| formula | symmetry | system | theory | remark | result |
|---|---|---|---|---|---|
| Mo-Mn-Al compound MoMn2Al5 | I4/mmm, tetragonal | -1.5% uniaxial strain parallel to [100] | hybrid DFT (HSE06) | doubtful | strain-induced change in total energy 1.641 meV/atom; uniaxial stress σ (positive in tension) -2.253 GPa |
| ThCu2Sb2 | P-3m1 | +1.5% biaxial strain in the (0001) plane | SevenNet-l3i5 (machine-learned potential) | - | strain-induced change in total energy 2.317 meV/atom; average in-plane stress (σ_xx + σ_yy)/2 (tensile > 0) 1.029 GPa |
| Ga2Al2N3P | Cm, monoclinic | -2% uniaxial strain parallel to [001] | DFT (r2SCAN) | - | strain-induced change in total energy 3.552 meV/atom; uniaxial stress σ (positive in tension) -4.313 GPa |
| AgCdGaTe2Se | Cc, monoclinic | (100) biaxial strain, ε = +3% | DFT (PBEsol) | - | strain-induced change in total energy 13.24 meV/atom; average in-plane stress (σ_xx + σ_yy)/2 (tensile > 0) 2.417 GPa |
| LaMn2GeSi | I4mm, tetragonal | +1.5% (001) biaxial strain, out-of-plane dimension fixed | PET-OMat-S (machine-learned potential) | - | strain-induced change in total energy 5.477 meV/atom; average in-plane stress (σ_xx + σ_yy)/2 (tensile > 0) 3.113 GPa |
| 15R-ZnS | - | -1.5% uniaxial strain parallel to [0001] | Stillinger-Weber (force field) | - | strain-induced change in total energy 0.917 meV/atom; uniaxial stress σ (positive in tension) -1.031 GPa |
| silver copper sulfide AgCuS | Cmcm, orthorhombic | -3% (001) biaxial strain, out-of-plane dimension fixed | DFT (PBEsol) | - | strain-induced change in total energy 22.22 meV/atom; average in-plane stress (σ_xx + σ_yy)/2 (tensile > 0) -7.082 GPa |
| Ba2TlPCl2 | P-6m2 | -2.25% uniaxial strain along [1-100], other dimensions held | DFT (r2SCAN) | - | strain-induced change in total energy 2.840 meV/atom; uniaxial stress σ (positive in tension) -1.019 GPa |
| Yb-Ag-Au-In compound Yb2AgAuIn4 | Amm2, orthorhombic | +1.5% uniaxial strain parallel to [010] | MACE-MPA-0 (machine-learned potential) | - | strain-induced change in total energy 0.819 meV/atom; uniaxial stress σ (positive in tension) 0.736 GPa |
| zirconium molybdenum tungsten nitride Zr6MoWN12 | Cm, monoclinic | +0.5% uniaxial strain parallel to [010] | DFT (r2SCAN) | - | strain-induced change in total energy 0.276 meV/atom; uniaxial stress σ (positive in tension) 1.669 GPa |
| CaMg5As4 | P-3m1 | +2% biaxial strain in the (0001) plane | PET-MAD-S 1.6 (machine-learned potential) | - | strain-induced change in total energy 7.116 meV/atom; average in-plane stress (σ_xx + σ_yy)/2 (tensile > 0) 2.470 GPa |
| laitakarite (Bi4Se3) | - | uniaxial [11-20] strain of +2.4%, laterally clamped | vdW-DF3-opt2 | - | strain-induced change in total energy 3.409 meV/atom; uniaxial stress σ (positive in tension) 1.745 GPa |
| Mn-Fe-Pd compound Mn2Fe2Pd3 | Imm2, orthorhombic | applied [100]–[010] shear of +4.5% | PET-OMat-S (machine-learned potential) | - | strain-induced change in total energy 8.814 meV/atom; shear stress 4.626 GPa |
| Ge4Sb2S7 | R-3m | -1% uniaxial strain along [1-100] | rev-vdW-DF2 | - | strain-induced change in total energy 0.643 meV/atom; uniaxial stress σ (positive in tension) -0.893 GPa |
| MgZnSSe | Pm | -1.6% biaxial strain in the (001) plane | PET-MAD-S 1.6+D3(BJ) (machine-learned potential) | - | strain-induced change in total energy 4.063 meV/atom; average in-plane stress (σ_xx + σ_yy)/2 (tensile > 0) -1.828 GPa |
| Mn-Co-In compound MnCo4In3 | R-3m, rhombohedral | (0001) biaxial strain, ε = +0.5% | DFT (r2SCAN) | doubtful | strain-induced change in total energy 0.701 meV/atom; average in-plane stress (σ_xx + σ_yy)/2 (tensile > 0) 1.382 GPa |